DFT results

formula  space group  method  surface energy γ [J m⁻²]
Al₅La₃O₁₂ garnet (1 0 0)  -  r²SCAN  1.39
SnCuKTe₂ (1 0 1)  Pnma  r²SCAN  0.14